Simulation summary

crystal & symmetry & case & theory & remark & result \\
\hline
amorphous In-Ga-Zn oxide (In:Ga:Zn = 1:3:2) & - & Zn atom (bonded to 4 O; 2.44 Å from the defect) at interstitial H (charge +1; as a hydroxyl; nearest metals Ga at 2.3 Å, Zn at 2.4 Å, Ga at 3.3 Å, Zn at 3.3 Å and Zn at 3.4 Å) & LAK on r²SCAN geometries & such values missed their lab check; a learned potential made the glass & QCC C_Q for Zn-67 27.2 MHz \\
hexagonal BN & - & B-H pair (B$_\text{N}$–H$_\text{i}$), at the measured lattice, charge +1, Cs symmetry, local vibrational mode: the highest of 2, mainly a stretch of B-H & HSE & - & harmonic wavenumber for a supercell of 96 lattice sites with single-k-point sampling 2172 cm-1 \\
Cu$_2$LiGe & Fm$\bar{3}$m & - & RPBE + Boltzmann transport with electron-phonon scattering & the same calculation in r2SCAN missed its lab check on Hall coefficients for a constant mean free path & ordinary low-field Hall coefficient R$_H$ at 295 K (negative for electrons) 1.32 ×10⁻¹⁰ m³/C; Hall mobility limited by electron-phonon scattering at T = 295 K 16 cm²/(V s) \\
amorphous InGaZnO4 & - & O atom (bonded to 1 In, 2 Ga and 1 Zn; to 1 In and 2 Ga without the defect; 2.71 Å from the defect) at an O vacancy holding one H (charge -1; as H on metal; the missing O was bonded to 2 In and 2 Zn; nearest metals Zn at 1.6 Å, Zn at 2.2 Å, In at 2.3 Å, In at 2.6 Å and Zn at 3.1 Å) & r²SCAN & such values missed their lab check; a learned potential made the glass; it may ionize in a larger cell; metals trap two of the electrons, and in HSE06 such forms are almost never as stable as charge +1; includes a lasting rearrangement of the glass & ¹⁷O QCC (C_Q) 3.65 MHz; EFG asymmetry parameter η 0.36 \\
the gas-phase dissociation V(OH) → V + OH & - & - & CCSD(T)//ωB97X-D3(BJ) & not checked against measurements; a ground state's spin is unsure & dissociation energy at 0 K 4.36 eV \\
gaseous HfCp2Br⁺ & - & cation of: bromobis(cyclopentadienyl)hafnium & ωB97M-V//ωB97X-D3(BJ) & - & spin multiplicity of the ground state 1 \\
a single Ag adatom on one layer of pseudomorphic Ag on Mo(110) & - & - & transition-state theory on PBEsol with r²SCAN+rVV10's prefactor & not checked against measurements; the clean slab's structure differs between functionals; the added element's arrangement is assumed & hop frequency per pathway in the easiest direction at 25 °C 1.5e+08 s⁻¹; hop frequency per pathway in the easiest direction at 100 °C 9.6e+08 s⁻¹; hop frequency per pathway in the easiest direction at 250 °C 7.9e+09 s⁻¹; hop frequency per pathway in the easiest direction at 400 °C 2.5e+10 s⁻¹ \\
Os$_2$LaSi$_2$ & I4/mmm & r2SCAN-optimized geometry & r²SCAN + Boltzmann transport with a constant mean free path & this method missed its lab check; so anisotropic that a polycrystal's value can lie far from the mean & ordinary R$_H$ (B ∥ a, B → 0, 295 K) 3.20 ×10⁻¹⁰ m³/C; low-field ordinary Hall coeff. (295 K, B ∥ c, n-type negative) 3.91 ×10⁻¹⁰ m³/C; ordinary R$_H$ at 295 K (low-field limit, directional average, negative if electron-like) 3.43 ×10⁻¹⁰ m³/C \\